Calculated properties

crystal	theory	depth of the first electron [eV]	optical depth of the first electron [eV]	correlation energy U [eV]	binding energy [eV]
complex of one Sn impurity and an adjacent vacancy (CN = 4 vacant site) in polar-phase HfO2 with Δμ(O) = −3.9 eV	r²SCAN (Freysoldt)	2.62	4.05	-0.406	0.185